## gaseous c-Si5H10⁻, doublet, anion of: cyclopentasilane
ωB97X-D3(BJ) results
Hirshfeld partial charge of each SiH2 moiety: -0.20 e
Hirshfeld spin population of each SiH2 fragment: 0.20